Simulation summary

1. O vacancy near an interface of the HfO2/SiO2/Si(110) stack, SiO2 side of interface 1 between the upper Si(110) surface and amorphous SiO2, depth 0.8 Å, site coordinated to 2 Si: r2SCAN (remark: one site in one model; shallow levels aren't counted) stable charge q for E_V ≤ E_F ≤ E_C of Si 0.00 e